Crystal & Space group & Functional & L* & CIE 1976 a* coordinate & b* & CIE 1976 a,b chroma \\
\hline
monoclinic ZrTaC & C2/m & r2SCAN & 74 & 0.00 & 7 & 7 \\
tetragonal Ni8Pd & I4/mmm & r2SCAN & 88 & 1 & 3 & 3 \\
tetragonal Pd7CuSb2 & I4/mmm & r2SCAN & 80 & 0.00 & 4 & 4 \\
orthorhombic Mg3ZrPt4 & Pmma & r2SCAN & 81 & -1 & 2 & 2 \\
cubic ScPtZnIn & F-43m & r2SCAN & 76 & 1 & 8 & 8 \\
orthorhombic BaMg7Al5 & Imm2 & r2SCAN & 90 & 0.00 & 0.00 & 0.00 \\
rhombohedral Zr3C & R-3m & r2SCAN & 68 & 1 & -6 & 6 \\
monoclinic Cu6Zn2Ga & C2/m & r2SCAN & 84 & 9 & 7 & 11 \\
layered perovskite Sr2RuO4 & - & r2SCAN & 50 & -10 & 1 & 10 \\
cubic Ta15Ru & Pm-3m & r2SCAN & 75 & 0.00 & 0.00 & 0.00 \\
tetragonal Sr2AuGa3Ge4 & P-4m2 & r2SCAN & 79 & -1 & -1 & 1 \\
ZrGa3 & Pm-3m & r2SCAN & 79 & 5 & -3 & 5 \\
Sr2PdIn6 & P-3m1 & r2SCAN & 84 & 3 & 8 & 9 \\
hexagonal CaPdPt3B & P6/mmm & r2SCAN & 81 & 1 & 5 & 5 \\
tetragonal Zr4PdGa & I422 & r2SCAN & 80 & 3 & 2 & 3 \\
tetragonal NiCu3 & I4/mmm & r2SCAN & 84 & -1 & 4 & 5 \\
CrRh4 & I4/mmm & r2SCAN & 89 & 0.00 & 4 & 4 \\
monoclinic Y6SnS5 & C2/m & r2SCAN & 62 & -2 & -3 & 3 \\
orthorhombic AgAu5In2 & Pbam & r2SCAN & 89 & -2 & 8 & 8 \\
monoclinic Y6PtTe5 & C2/m & r²SCAN+rVV10 & 58 & 3 & -1 & 3 \\
orthorhombic Ti2NbV2B6 & Cmmm & r2SCAN & 77 & 0.00 & 4 & 4 \\
TaP4 & C2/c & r2SCAN & 72 & -2 & 3 & 4 \\
orthorhombic Sc6Rh2Zn & Immm & r2SCAN & 79 & 1 & 5 & 5 \\
hexagonal Nb3Se4 & P63/m & r2SCAN & 72 & -7 & 8 & 10 \\
trigonal NiRh2Pd2 & P-3m1 & r2SCAN & 88 & -2 & 3 & 4 \\
rhombohedral CaYbPBr & R3m & r²SCAN+rVV10 & 52 & -1 & -7 & 7 \\
La2Ir2Ag & Immm & r2SCAN & 74 & 1 & 0.00 & 1 \\
cubic Ag4Al & P213 & r2SCAN & 87 & -1 & -1 & 1 \\
Sr2Ag9Zn6 & P6/mmm & r2SCAN & 88 & -3 & 7 & 7 \\
orthorhombic CaZn3Si & Imma & r2SCAN & 77 & 0.00 & -5 & 5 \\
cubic TiTaVIr & F-43m & r2SCAN & 82 & -1 & 1 & 1 \\
orthorhombic SrCaPdCu & Amm2 & r2SCAN & 79 & 1 & 11 & 11 \\